formula, system, functional, remark, O 1s XPS binding energy shift (initial-state approximation) referenced to the mean of all O sites in the defect-free film [eV], initial-state ΔBE(O 1s) vs. the same atom without the defect [eV]
amorphous InGaZnO4, "O atom (bonded to 2 In, 1 Ga and 1 Zn; 2.74 Å from the defect) at interstitial H (charge +1; as a hydroxyl; nearest metals Ga at 2.5 Å, In at 2.7 Å, In at 2.8 Å, Ga at 3.1 Å and In at 3.1 Å)", r²SCAN, "not checked against measurements; a learned potential made the glass; without the cell's charged background, about 0.2 eV higher per unit of positive charge; with the core hole its sign may differ", -0.31, 0.02